At the MACE-MPA-0 (machine-learned potential) level, HfMn2Ta (space group P4/mmm) shows a ΔHf of -0.25 eV atom⁻¹. According to r²SCAN, Ag3Bi2CsRb2 (space group R-3m) has a ΔHf of -0.35 eV atom⁻¹. At the SevenNet-0 (machine-learned potential) level, O7Sc2Si2 (space group P2_1/c) shows a ΔHf of -3.20 eV atom⁻¹. At the HSE level, MgSe4TeZn4 (space group Cm) shows a ΔHf of -0.92 eV atom⁻¹. According to GGA-PBEsol, BeCs4P2 (space group R-3m) has a ΔHf of -0.37 eV atom⁻¹. At the HSE level, Au5LuY2 (space group Amm2) shows a ΔHf of -0.84 eV atom⁻¹. At the GGA-PBEsol level, AlIn2GaP3Sb (space group Pm) shows a ΔHf of -0.24 eV atom⁻¹. At the r²SCAN level, Ni2P3V (space group Pmc2_1) shows a ΔHf of -0.59 eV atom⁻¹. At the PET-OMat-S (machine-learned potential) level, CsRb2Au3Sb2 (space group R-3m) shows a ΔHf of -0.49 eV atom⁻¹. At the optB86b-vdW level, Cl2HfS2 (space group C2/m) (remark: doubtful: it includes the strain energy of another functional's geometry) shows a ΔHf of -1.58 eV atom⁻¹. According to PET-OMat-S (machine-learned potential), Ag2Au2Ti3Zr5 (space group Imm2) has a ΔHf of -0.23 eV atom⁻¹. According to MACE-MPA-0 (machine-learned potential), ordered NpAs0.75P0.25 (space group Im-3m) has a ΔHf of -0.58 eV atom⁻¹. According to LDA, AsSc2Se (space group P6_3/mmc) (remark: doubtful: it includes the strain energy of another functional's geometry) has a ΔHf of -1.63 eV atom⁻¹. At the PET-OMat-S (machine-learned potential) level, RhPt2Al4 (space group R-3m) shows a ΔHf of -1.03 eV atom⁻¹. At the WC level, CSnY2 (space group P6_3/mmc) (remark: doubtful: it includes the strain energy of another functional's geometry) shows a ΔHf of -0.66 eV atom⁻¹. At the HSE level, V3WCr (space group C2/m) (remark: doubtful: it includes the strain energy of another functional's geometry) shows a ΔHf of 0.15 eV atom⁻¹. According to r2SCAN+D4, Al5GaIn2S4Se4 (space group Cm) (remark: doubtful: it includes the strain energy of another functional's geometry) has a ΔHf of -0.83 eV atom⁻¹. According to PET-OMat-S (machine-learned potential), Mn2Fe2Pd5PtNi6 (space group Fmmm) has a ΔHf of -0.14 eV atom⁻¹. At the HSE level, As6Ge3Mg4P2Si (space group P1) shows a ΔHf of -0.38 eV atom⁻¹. At the r²SCAN level, AlCu12Ge3 (space group Im-3m) shows a ΔHf of -0.02 eV atom⁻¹. At the r2SCAN+SOC level, AuCZr2 (space group Cmcm) (remark: doubtful: it includes the strain energy of another functional's geometry) shows a ΔHf of -0.89 eV atom⁻¹. At the PET-OMat-S+D3(BJ) (machine-learned potential) level, L12 Pd3Sn (space group Pm-3m) shows a ΔHf of -0.57 eV atom⁻¹. At the rMS-RPBEl level, Ni2CuAl4 (space group R-3m) (remark: doubtful: it includes the strain energy of another functional's geometry) shows a ΔHf of -0.49 eV atom⁻¹. At the HSE level, BF6InSr (space group P1) (remark: doubtful: it includes the strain energy of another functional's geometry) shows a ΔHf of -3.05 eV atom⁻¹. At the r²SCAN level, CuNi5 (space group P4/mmm) shows a ΔHf of 0.02 eV atom⁻¹. At the HSE level, perovskite O3VY (space group Pnma) shows a ΔHf of -3.30 eV atom⁻¹. At the PET-OMat-S (machine-learned potential) level, AsB2Mo5 (space group I4/mcm) shows a ΔHf of -0.28 eV atom⁻¹. At the r2SCAN+SOC level, CaIr2Zr (space group P4/mmm) shows a ΔHf of -0.70 eV atom⁻¹. At the LDA level, MgCo4Sn6 (space group I-42m) (remark: doubtful: it includes the strain energy of another functional's geometry) shows a ΔHf of -0.15 eV atom⁻¹. According to HSE, Ca2CuGe4Zn11 (space group I4/mmm) has a ΔHf of -0.18 eV atom⁻¹. According to HSE, Hf6CuTe2 (space group P-62m) (remark: doubtful: it includes the strain energy of another functional's geometry) has a ΔHf of -0.42 eV atom⁻¹. According to GGA-PBEsol, Mn2ZnO6 (space group P-31m) has a ΔHf of -1.45 eV atom⁻¹.